SrCu₃O₄ (#65); PBEsol+U (remark: doubtful); magnetic moment 0.12 μB/atom
CrMnPd₆ (#123), lattice parameters set to CrMnNi₆ values; GAM; magnetic moment 0.78 μB/atom
terbium(III) oxide (Tb₂O₃) (#164), +1% isotropic strain within the (0001) plane; HSE06; magnetic moment 2.40 μB/atom
FeCo2Rh (I-4m2); BLYP; magnetic moment 1.44 μB/atom
LaCrC₂ (#38), at 8 GPa; LDA; magnetic moment 0.22 μB/atom
MnAu₄CuGa₂ (#123); rMS-RPBEl (remark: not the ground state); magnetic moment 0.51 μB/atom
VMnIrRh (#47), +1.5% isotropic strain within the (001) plane; r2SCAN (remark: doubtful); magnetic moment 0.53 μB/atom
LaMn₂GeSi (#107), +1.5% isotropic strain within the (001) plane; AM05; magnetic moment 0.71 μB/atom
Sr3MgFe2O9 (P-3m1), -3% biaxial strain in the (0001) plane; SOGGA11; magnetic moment 0.00 μB/atom
Sn₃VSe₃Te₅ (#156); r2SCAN+rVV10; magnetic moment 0.16 μB/atom
TiV3Te8 (R-3m), spins 120° order; LDA; magnetic moment 0.00 μB/atom
ScMn₂Ga₅ (#139), AFM, alternating (110) planes; r2SCAN; magnetic moment 0.00 μB/atom
chromium diarsenide (CrAs₂) (#58), up-down-up-down spin configuration; PBEsol; magnetic moment 0.00 μB/atom
RbFeGaF₆ (#149); PBEsol; magnetic moment 0.44 μB/atom
Mn2Ge (P63/mmc), spins ferromagnetic; BEEF-vdW; magnetic moment 1.64 μB/atom
CrAg₃Te₄ (#215), lattice parameters set to CrAg₃Se₄ values; PBEsol; magnetic moment 0.13 μB/atom
CaMo2O4 (I41/amd); r2SCAN; magnetic moment 0.00 μB/atom
Sc2CrNi9 (P4/mmm), +1.5% uniaxial strain along [001]; PBEsol+SOC; magnetic moment 0.07 μB/atom
NbNi₈ (#139), +1.5% (100) biaxial strain, out-of-plane dimension fixed; PBEsol; magnetic moment 0.09 μB/atom
Cs2MnF6 (P-3m1); LDA; magnetic moment 0.33 μB/atom
CrZr₂NbN₄ (#119), AFM, alternating (001) planes; OFR2; magnetic moment 0.00 μB/atom
Co₆N (#162), spin-polarized, FM; PBEsol+SOC; magnetic moment 1.14 μB/atom
Ti₄CoCu₈Al₃ (#123), at 16 GPa; HSE06 (remark: doubtful: the cell isn't fully relaxed); magnetic moment 0.37 μB/atom
LuVNO (#123); r2SCAN; magnetic moment 0.00 μB/atom